Calculated properties

compound, space group, system, functional, remark, result, experimental value
CaZrO3, R-3c, -, M05-2X, -, computed minimum vertical band gap 8.908 eV, -
Cu₂CdGeTe₄, I4̄2m, +1.6% uniaxial strain along [001], DFT (r2SCAN), doubtful: the gap is so narrow that the bands may be crossed or inverted, computed minimum vertical band gap 0.117 eV, -
aluminum orthoarsenate, I4̄, on the lattice of AlPO4, DFT (r2SCAN), -, computed minimum vertical band gap 5.412 eV, -
arsenopyrite-type FeAsTe, -, -3% uniaxial strain along [010], hybrid DFT (HSE06), -, "computed minimum vertical band gap 1.667 eV; strain energy 14.21 meV per atom; σ (uniaxial, tension positive) -8.884 GPa", -
GaAlN₂, R3m, +1% biaxial strain in the (0001) plane, B3LYP, -, computed minimum vertical band gap 4.383 eV, -
SnPbCl₂I₂, P1̄, -, rVV10, -, computed minimum vertical band gap 2.164 eV, -
In₂GaAlTe₄, C2, -, hybrid DFT (HSE06), -, computed minimum vertical band gap 1.395 eV, -
Cd2Si2PSbAs2, C2, -1% uniaxial strain along [010], hybrid DFT (HSE06), -, "computed minimum vertical band gap 1.320 eV; strain energy 0.517 meV per atom; σ (uniaxial, tension positive) -0.665 GPa", -
SrCaO₄, C2, -, PBE0, -, computed minimum vertical band gap 6.316 eV, -
BaGeAs₂O₈, C2/m, -3% biaxial strain in the (001) plane, hybrid DFT (HSE06), -, computed minimum vertical band gap 5.253 eV, -
Ga₃AlNAs₃, Pmm2, on the lattice of Ga3AlNP3, hybrid DFT (HSE06), -, computed minimum vertical band gap 0.982 eV, -
ZrSnO₄, I4₁/amd, -, r2SCAN+D3(BJ), -, computed minimum vertical band gap 3.312 eV, -
CsRbLiSb, P2₁/m, -, SCAN+rVV10, -, computed minimum vertical band gap 1.395 eV, -
Rb2Na2SeTe, P4mm, -, DSH, -, computed minimum vertical band gap 3.600 eV, -
Rb₂SCl₆, Fm3̄m, "+1% uniaxial strain along [111], other dimensions held", B1WC, -, computed minimum vertical band gap 3.274 eV, -
CsKAgSb, P2₁/m, -3.6% biaxial strain in the (001) plane, WC, -, computed minimum vertical band gap 1.022 eV, -
Hf₃PbO₈, Immm, -2% biaxial strain in the (001) plane, HSE12, -, computed minimum vertical band gap 3.819 eV, -
Na₂CaGeCl₆, R3, at 2 GPa, hybrid DFT (HSE06), -, computed minimum vertical band gap 5.058 eV, -
Ba3CaTa2O9, P-3m1, -, DSH, -, computed minimum vertical band gap 6.312 eV, -
TlCl₂Br, Cm, -, rVV10, -, computed minimum vertical band gap 1.336 eV, -
YZn₃InO₆, R3m, -, PBE0, -, computed minimum vertical band gap 3.128 eV, -
chalcopyrite copper indium selenide, I4̄2d, -, r2SCAN0, -, computed minimum vertical band gap 1.619 eV, band gap = 1.02 eV (chalcopyrite)
Ba₂NBr, R3̄m, -, DFT-PBEsol, -, computed minimum vertical band gap 0.932 eV, -
gallium mononitride, -, -1.2% uniaxial strain along [1-100], N12-SX, -, computed minimum vertical band gap 3.426 eV, "unstrained GaN (hexagonal, P63mc): band gap = 3.4 eV"